Simulation summary

PBEsol on HSE06 geometries predicts that the Cr_Zr defect in monoclinic zirconium(IV) oxide in P2₁/c (charge state -1, total spin 3/2, approximate point group C1) has a summed spin population Σρ(Cr) of 2.81 electrons, a summed spin population Σρ(O) of 0.14 electrons and a summed spin population Σρ(Zr) of 0.06 electrons.